Calculated properties

A neutral Zr monovacancy (site 1 of 2) in HfZr3O8 (P-42m) (24-atom simulation cell) was studied in PBE, where its mean outward displacement of first-shell atoms from the defect site equals 0.105 angstrom and its displacement d_max of the most displaced host atom equals 0.199 angstrom.
β-Ge3N4 was studied in HSE06, where its theoretical smallest valence-to-conduction band gap at the same k-point equals 3.237 eV.
Within PBEsol, the (0001) surface of 4H-Ge (P63/mmc) (13.1 Å film, hydrogen-capped) is found to have a z_max − z_min of the non-H nuclei in the slab of 10.58 angstrom and a smallest separation between two non-hydrogen atoms of 2.446 angstrom.
The (10-10) surface of 2H-SiC (P63mc) (5.3 Å film, hydrogen-capped) was studied in PBE0@PBE, where its theoretical VBM–CBM gap equals 5.11 eV. Measurements on bulk SiC (2H, P63mc) find a band gap of 3.3 eV (indirect).
Within PBE, a neutral Cu interstitial in Zn3SSe2 (P3m1) (pure-element reservoirs, 24-atom supercell) is found to have a formation energy E_f of 2.47 eV.
Within PBEsol, gamma-TiCu is found to have a unit-cell parameter a of 3.077 angstrom, a length of lattice vector c of 5.843 angstrom, a mass per unit volume of 6.690 g/cm³, a nearest-neighbor distance averaged over all atoms of 2.566 angstrom and a shortest nearest-neighbor distance of 2.525 angstrom. Measurements on TiCu (P4/nmm) find a = 3.118, c = 5.921 Å (θ-CuTi). Measurements on TiCu (amorphous) find a density of 6.25 g/cm³.
Within PBE+D3(BJ), a neutral S monovacancy (next to 3 Ta) in TaWS2Se2 (P3m1) (24-atom simulation cell) is found to have a mean outward displacement of first-shell atoms from the defect site of -0.083 angstrom and a displacement d_max of the most displaced host atom of 0.108 angstrom.
Within PBE, WMoO6 (P4mm) is found to have a theoretical HOMO-LUMO energy gap ΔE_HL of 0.187 eV and a theoretical largest energy gap near the Fermi level of 0.214 eV.
Within PBE, the (11-20) facet of AgCrSe2 (R3m) (film thickness 3.8 Å) is found to have a highest spin moment of any atom of 2.840 μB.
Within r²SCAN, a neutral Al monovacancy (next to 1 As and 3 Sb) in Al2AsSb (R3m) (28-atom simulation cell) is found to have a highest spin moment of any atom of 0.117 μB.
The (010) surface of Ga4Al2Sb3As3 (Cm) (6.3 Å film) was studied in PET-OMAD-S+D3(BJ) (machine-learned potential), where its surface energy per unit area equals 0.85 J/m^2.
Within PBE, a neutral As vacancy in In2AsSb (R-3m) (28-atom cell) is found to have an electronic DOS in a window of about ±0.4 eV centered on the Fermi energy of 0.469 states/eV per atom.
Within LDA, ZrGeSi (Fdd2) is found to have an electronic DOS in a window of about ±0.2 eV centered on the Fermi energy of 0.348 states/eV per atom.
Substitutional Fe on the Co site (next to 6 Si and 2 Zr) in Zr3Co2Ni2Si5 (Pmm2) (1-in-4 replacement) was studied in PBE+rVV10L (remark: doubtful: it includes the strain energy of another functional's geometry), where its substitution energy equals 0.38 eV.
Within PET-OMat-S (machine-learned potential), neutral Se on the S site in a sheet of Ga2SeS (pure-element reservoirs, 36-atom supercell) is found to have a formation energy E_f of 0.07 eV.
Within PET-OMAD-S (machine-learned potential), a neutral Al monovacancy in MgLa6Al (P4/mmm) (pure-element reservoirs, 32-atom supercell) is found to have a formation energy E_f of 1.50 eV.
Within PBE, Sn substituting for As in In2PAs (P-4m2) (25% Sn) is found to have a theoretical HOMO-LUMO energy gap ΔE_HL of 0.000 eV.
A neutral Hf monovacancy in HfMo2 (Fd-3m) (24-atom simulation cell) was studied in LDA, where its electronic DOS in a window of about ±0.4 eV centered on the Fermi energy equals 0.818 states/eV per atom.
Within PBEsol, PtPdTe2Se2 (Pm) is found to have an electronic DOS in a window of about ±0.4 eV centered on the Fermi energy of 0.387 states/eV per atom.
The (010) surface of Li3AlGa2S3Se3 (Cm) (11.0 Å film) was studied in LDA, where its ionization energy equals 5.95 eV.
Within PBEsol, substitutional S on the N site (site 1 of 2) in orthorhombic MgGeN2 (1-in-16 replacement) is found to have a unit-cell parameter a of 5.634 angstrom, a unit-cell parameter b of 6.711 angstrom, a length of lattice vector c of 5.256 angstrom, an average distance from the impurity site to the 4 nearest atoms of 2.359 angstrom and a relative change in volume per atom of 5.332 %.
The (100) facet of Cd4HgTe5 (I-4) (film thickness 10.3 Å) was studied in PBE0@PBE, where its conduction band minimum below the vacuum level equals 3.61 eV.
Within PBEsol, a Li substitutional in face-centered cubic Cu (1-in-27 replacement) (remark: doubtful: the k-mesh, or the interpolation on it, may be too coarse) is found to have an electronic DOS in a window of about ±0.4 eV centered on the Fermi energy of 0.300 states/eV per atom.
The (110) facet of TaTiRu2 (P4/mmm) (film thickness 6.6 Å) was studied in PBEsol (remark: doubtful: it includes the strain energy of another functional's geometry), where its surface energy per unit area equals 2.61 J/m^2.
Within PBE, Cd substituting for Al (4-fold site) in Al2NP (P3m1) (12.5% Cd) is found to have a unit-cell parameter a of 3.446 angstrom, a length of lattice vector c of 6.028 angstrom, a mean nearest-neighbor distance d_NN of the dopant site of 2.203 angstrom and a relative change in volume per atom of 1.507 %.
Within PBEsol, the (0001) surface of Y2O3 (R-3c) (10.0 Å film) is found to have a conduction band minimum below the vacuum level of 1.19 eV. In the lab, Y2O3 (Ia-3) shows an electron affinity of 1.84 eV.
Within PET-OMAD-S (machine-learned potential), a neutral Ti-on-Hf antisite (site 1 of 2) in Hf3ZrTi2N6 (P-1) (24-atom cell, from the pure elements) is found to have a formation energy E_f of 0.07 eV.
The (110) facet of TiTaNb2C4 (P4mm) (film thickness 6.6 Å) was studied in PET-MAD-S 1.6 (machine-learned potential), where its surface energy per unit area equals 1.67 J/m^2.
The (311) facet of face-centered cubic Ni (film thickness 5.2 Å) was studied in LDA, where its surface energy per unit area equals 2.97 J/m^2. Experiment gives Ni (Fm-3m) a mean surface energy of 1.73 J/m².
Within PBEsol, a (110) film of CoAgAl2 (about 8 Å thick (on the ordered crystal's own axes), with Ru for the outermost Al) is found to have an E_vac − E_F of 4.95 eV.
The (11-20) facet of Ca3SSe2 (P-6m2) (film thickness 8.2 Å) was studied in revPBE+D3(BJ) (remark: doubtful: it includes the strain energy of another functional's geometry), where its surface energy per unit area equals 1.03 J/m^2.
The (110) facet of chalcopyrite LiInTe2 (film thickness 6.9 Å) was studied in rev-vdW-DF2 (remark: doubtful: it includes the strain energy of another functional's geometry), where its surface energy per unit area equals 0.40 J/m^2.